DFT results

At the hybrid DFT (HSE06) level, the potassium copper sulfide K3CuS2 [R-3c, No. 167] shows a cell volume per atom of 31 Å³/atom.
At the the study of adsorption in HSE06 (starting from r²SCAN's structures) level, the (121) surface of BaGa2As2 [P21/c] shows a HSE06 adsorption energy of O of -0.28 eV, a HSE06 adsorption energy of S of -0.87 eV and a difference in adsorption energies (O minus S) at the HSE06 level of 0.59 eV.
According to DFT (r2SCAN), a (10-10) slab of zirconium gallium carbide Zr4GaC3 [P63/mmc, No. 194] has a surface formation energy of 1.9 J/m².
According to RPBE, a (111) slab of BaPd2Zn2 intermetallic [Fddd, No. 70] has a RPBE E_ads(O2, molecular) of -2.40 eV.
According to DFT (r2SCAN), Si in an interstitial position (Si_i) in Fe8Pt intermetallic [I4/mmm, No. 139] (remark: with the framework broken) has a single-atom silicon binding energy in the host of -2.86 eV.
At the DFT (r2SCAN) level, Mn2Ga3 intermetallic [P4/m, No. 83] shows a cell volume per atom of 14 Å³/atom.
At the HSE06+D3 level, wurtsalt ZnZrN2 [P3m1] shows a calculated minimum direct band gap of 3.98 eV, a calculated band gap with SOC of 3.26 eV, a calculated density of 6.44 g/cm3 and a ΔE vs. competing phases of -40 meV per atom.
According to r²SCAN+rVV10, the tantalum selenide Ta3Se4 [P63/m, No. 176] has a degree of elongation of the equilibrium particle shape of 1.29, a degree of flatness of the equilibrium particle shape of 1, an area fraction of the dominant facet family in the Wulff shape of 45 %, a weighted surface energy of the Wulff shape of 0.88 J/m², a 5 nm particle formation energy of -0.691 eV per atom and an equilibrium morphology sphericity of 0.94.
According to r²SCAN+rVV10, a (112) slab of barium zinc oxide BaZn2O3 [Immm, No. 71] has a surface formation energy of 1.1 J/m².
At the DFT (r2SCAN) level, KTeS3 [P-1, No. 2] shows a bulk modulus K of 13 GPa.
According to the study of a defect (r²SCAN+rVV10, against HSE06's band edges), Na in an interstitial position (Na_i) in indium telluride In7Te10 [R32, No. 155] has a defect formation energy E_f (E_F at midgap, most favorable chemical potentials) of -0.17 eV and an energy to form the interstitial from its elemental reservoir at a mid-gap Fermi level of -1.86 eV.
According to DFT (r2SCAN), ScAl2Si [P4/mmm] has a magnetization M of 0.0 μ_B/atom.
At the G0W0 from r²SCAN level, Y2O2(O2) [C2/m, No. 12] (start: r²SCAN) shows a minimum direct band gap E_g (G0W0 on r2SCAN) of 6.63 eV and a ΔE_g (direct minus fundamental, G0W0 from r²SCAN) of 0.22 eV.
At the r²SCAN+D4 level, niobium ditelluride [P63/mmc, No. 194] shows an energy cost of exfoliation per unit area (ΔE_exf) of 17.6 meV Å⁻² and an exfoliation energy excluding the vdW contribution of 5.37 meV Å⁻².
According to RPBE, a (121) slab of hafnium nickel germanide Hf3Ni4Ge4 [Immm, No. 71] has a CO adsorption energy using the revised PBE functional of Hammer, Hansen and Nørskov of -1.52 eV.
At the hybrid DFT (HSE06) level, the sodium tantalum nitride Na4TaN3 [Ibca, No. 73] shows a calculated minimum direct band gap of 2.72 eV.